Calculated properties

NHNH on the (111) surface of molybdenum by detailed balance with unit sticking on rev-vdW-DF2 (remark: this method missed its lab check on binding energies) -> log10(k_des/s⁻¹) at 200 °C -14.5, log10(k_des/s⁻¹) at 300 °C -9.0, log10(k_des/s⁻¹) at 400 °C -5.2